* Sc₃ZrN₄ (#65): r2SCAN ρ 5.08 g/cm3, E_hull (compound itself excluded from the hull) -1 meV/atom, cohesive energy (E_coh) 6.78 eV per atom, density of states at the Fermi level 0.15 per eV per atom
* ScIr₂O₆ (#162): r2SCAN, for the best-conducting or the mean polarisation lowest plasmon excitation energy (polarization-averaged or polarized along the best-conducting direction) 1.55 eV
* CaPd₄Te₂ (#136): PBEsol formation energy per atom -0.65 eV per atom
* ilmenite-type MgSnO₃, temperature: 300: HSE06 c-axis lattice thermal conductivity at 300 K from the Boltzmann transport equation with HSE06 12.43 W m⁻¹ K⁻¹; vs measured: MgSnO3 (phase not stated): thermal conductivity 0.0808 W/(cm K) (321.7 K, bulk density 5.18 g/cm3, water absorption 0.26%)
* AlSbTe (#62): HSE06 theoretical smallest direct gap 1.43 eV
* Ge2VO6 (P42/mnm), temperature: 300: Boltzmann equation in PET-OMat, on a structure that the potential relaxed and DFT didn't ratio of coherences' conductivity κC to total lattice thermal conductivity at 300 K (Boltzmann equation, machine-learned force field) 3.33 %, 4ph share of the total scattering rate of heat-carrying phonons at 300 K (phonon BTE with an ML potential) 3.7 %, Λ50 at 300 K (phonon BTE, MLIP) 46.0 nm, a-axis lattice thermal conductivity at 300 K (BTE, machine-learned potential) 19.89 W m⁻¹ K⁻¹, bb component of the lattice thermal conductivity tensor at 300 K (BTE with MLIP force constants) 19.89 W m⁻¹ K⁻¹, c-axis lattice thermal conductivity at 300 K from the Boltzmann transport equation with a machine-learned potential 24.27 W m⁻¹ K⁻¹
* Ag₃Ge (#59): r2SCAN, from the Fermi surface mean free-carrier plasma frequency ωpl 5.97 eV
* K2Li2Cu3Ge2C6 (P-3m1): PBEsol mean atomic volume 15.4 Å³/atom